With MACE-MPA-0 (machine-learned potential), we obtain for Ca<sub>2</sub>Cu<sub>3</sub>O<sub>5</sub> in Immm a largest normal-mode wavenumber at the simulation cell's Brillouin-zone center of 556.2 cm⁻¹.
Calculations on the Ni<sub>2</sub>Ge (0 0 1) surface in Pnma (10.9 Å film) with LDA yield a N(E) within ~0.2 eV of E<sub>F</sub> of 0.544 states/eV per atom.
Calculations on a germanium-for-silicon substitution in Cu<sub>2</sub>HgSiSe<sub>4</sub> in I-4 (1 in 4) with LDA yield a calculated HOMO-LUMO gap of 0.000 eV.
Calculations on ordered Ta<sub>0.5</sub>Nb<sub>0.5</sub>SiC<sub>2</sub> in P-42m with r2SCAN+rVV10 yield a N(E) within ~0.4 eV of E<sub>F</sub> of 0.534 states/eV per atom.